[HSE06] 2H-AlN, pair made of the N self-interstitial and a Si atom occupying an Al lattice site, charge +1, spin 1/2, about Cs symmetry, nucleus: Al with 5 N at 1.90 to 2.17 Å, 2.17 Å from the atom with the most spin (remark: the sign means little, as η is near 1): ²⁷Al nuclear quadrupole coupling constant (NQCC) = -3.60 MHz, η_Q = 0.95